Computed values

1. Mo3Sb in Pm-3n: DFT (r2SCAN) lowest optical phonon at the zone centre (negative if imaginary) 107.6 cm⁻¹
2. Ru2NiAl3 in P-3m1, (0001)-plane biaxial strain: +4.5%: hybrid DFT (HSE06) lowest optical phonon at the zone centre (negative if imaginary) 167.8 cm⁻¹
3. Al2SeS in P3m1: rVV10 lowest optical phonon at the zone centre (negative if imaginary) 23.65 cm⁻¹
4. Ti4Fe in I4/m: hybrid DFT (HSE06) lowest optical phonon at the zone centre (negative if imaginary) -66.16 cm⁻¹
5. Ga3BN2P2 in P-4m2: DFT-LDA lowest optical phonon at the zone centre (negative if imaginary) 119.1 cm⁻¹
6. HfScB4 in P6/mmm: DFT (PBEsol) lowest optical phonon at the zone centre (negative if imaginary) 224.7 cm⁻¹, resistivity from phonons at 300 K (in the basal plane) 6.579 μΩ cm, electron-phonon coupling constant λ 0.245, electrons' mean free path at 300 K 18.68 nm
7. NiAu2Zn3 in P4/mmm: optPBE-vdW lowest optical phonon at the zone centre (negative if imaginary) 43.58 cm⁻¹
8. SrIrZnGa in R3m: DFT (PBEsol) lowest optical phonon at the zone centre (negative if imaginary) 70.01 cm⁻¹, resistivity from phonons at 300 K (in the basal plane) 26.23 μΩ cm, resistivity from phonons at 300 K (along c) 162.9 μΩ cm, electron-phonon coupling constant λ 0.576, electrons' mean free path at 300 K 4.616 nm